First-principles data

The reaction BuPO3H2 → O2P(OH)Bu* + H* (by O-H scission, opening one of the surface's Si-O bonds; BuPO3H2 = butylphosphonic acid) on model SiOCH: methylated a-SiO2, 2.8 Si-CH3 nm⁻², 1.4 OH nm⁻² (1.45 nm² surface unit cell, gas-phase pressure of 10 Pa) was studied in transition-state theory on optB88-vdW//r2SCAN+rVV10 (remark: r2SCAN+rVV10 missed its lab check on sticking probabilities; a lower path may exist; one patch of a glass that a learned potential made; the slab may have a lower form; with estimated vibrations), where its log10 of the first-order rate constant for reaction of the adsorbed species, in s⁻¹, at 250 °C equals -3.5.